First-principles data

Compound; Symmetry; System; Method; Remark; Result
interfacial N dangling bond backed by two Al and one Ga, with F added, in Si3N4 on the polar faces of Al0.25Ga0.75N; -; d = 1.0 Å into Al0.25Ga0.75N, interface 2: N-polar Al0.25Ga0.75N(000-1)/Si3N4; HSE06; "one site in one model; a lower structure may be missing; the passivant doesn't stay bonded at the defect; the defect moves or rebonds away from this site; a nearby site is lower; a lower state of another sort isn't counted; its depth differs with its charge; this method missed its lab check"; transition level above valence band of Al0.25Ga0.75N (0/-1) 1.40 eV
ordered Hf0.5Zr0.5O2; Cmmm; silver atom occupying a hafnium lattice site (Ag_Hf); r2SCAN with HSE06 band edges; such peaks were too low in GaN; emission peak if radiative (electron capture at charge -2) 1.63 eV